Computed values

Task: estimate the r²SCAN+rVV10 result for Si₂Cl₆ on the bare (010) surface of orthorhombic NiSi (Pnma, b the shortest lattice parameter) (not dissociated, surface concentration 0.89E14 cm-2) (remark: the thin slab distorts; the surface is metastable, as it has a lower form; at best metastable, as a reacted form is lower in r2SCAN+rVV10).
Answer: sum of the net atomic Bader charges over the adsorbate -0.07 e and Δφ upon adsorption -0.54 eV

Q: What does LAK on r²SCAN geometries give for an O atom (bonded to 1 Ga and 2 Zn; 3.25 Å from the defect) at an O vacancy (charge 0; the missing O was bonded to 1 In and 3 Zn; nearest metals Zn at 1.5 Å, Zn at 1.7 Å, In at 1.9 Å, Zn at 2.5 Å and Zn at 3.6 Å) in a-In–Ga–Zn–O with cation ratio In:Ga:Zn = 1:1:4 (remark: such values missed their lab check; a learned potential made the glass)?
A: The ¹⁷O NMR quadrupolar coupling parameter C_Q is 4.51 MHz.